DFT results

Compound	Symmetry	Functional	Remark	Result
monoclinic Ge₂PtSe₃S₃	No. 8	LDA	-	hole mass (harmonic mean over directions) 0.439 m_e
tetragonal Fr₂NbSeI₅	No. 107	PBEsol+SOC	doubtful: it includes the strain energy of another functional's geometry	formation energy -1.09 eV/atom
monoclinic ZrTi₂S₂Se₄	No. 5	rVV10	-	theoretical band gap 0.00 eV
monoclinic Ca₂Ti₂SnSiO₁₀	No. 5	PBEsol	-	theoretical smallest direct gap 2.722 eV